Computed values

According to DFT-r2SCAN, orthorhombic Ag9Sr3Zn2 (space group #71) has a ΔE_f of -0.19 eV atom⁻¹. At the SCAN+rVV10 level, tetragonal RuSc2Sn (space group #123) (remark: doubtful: it includes the strain energy of another functional's geometry) shows a ΔE_f of -0.74 eV atom⁻¹. According to MS-B86bl, monoclinic GdO4Ru (space group #14) (remark: not the ground state; doubtful: it includes the strain energy of another functional's geometry) has a ΔE_f of -1.84 eV atom⁻¹. At the DFT-HSE06 level, orthorhombic CHf4N (space group #65) (remark: doubtful: it includes the strain energy of another functional's geometry) shows a ΔE_f of -1.05 eV atom⁻¹. At the DFT-r2SCAN level, monoclinic Ag4Bi3Li2Rb6Sb (space group #8) shows a ΔE_f of -0.37 eV atom⁻¹. At the rVV10 level, a sheet of HfTa2Se6 (space group C2/m) (1 layer) shows a ΔE_f of -0.78 eV atom⁻¹. At the MACE-MPA-0 (machine-learned potential) level, tetragonal AlCu2Ni (space group #139) shows a ΔE_f of -0.28 eV atom⁻¹. According to mBEEF, monoclinic PtS6Sn2 (space group #12) (remark: doubtful: it includes the strain energy of another functional's geometry) has a ΔE_f of -0.42 eV atom⁻¹. According to r²SCAN+SOC, MgScPd4Sn2 (space group R-3m) (remark: doubtful: it includes the strain energy of another functional's geometry) has a ΔE_f of -0.77 eV atom⁻¹. According to DFT-HSE06, orthorhombic Au2Cr3Pt3 (space group #65) (remark: not the ground state) has a ΔE_f of -0.22 eV atom⁻¹. At the DFT (LDA) level, Cu5Au3In (space group Imm2) (remark: doubtful: it includes the strain energy of another functional's geometry) shows a ΔE_f of 0.00 eV atom⁻¹. According to DFT-PBEsol, orthorhombic Co5Ta (space group #65) has a ΔE_f of -0.11 eV atom⁻¹.